Crystal  Space group  Theory  Formation energy from the elements [eV/atom]
TlAlF4  #140  r2SCAN  -3.26
Gd3Ni2  #12  PBE  -0.33
LaCuGa3  I4mm  r2SCAN  -0.61
Tl3GaTe4  I-42m  r2SCAN+rVV10  -0.35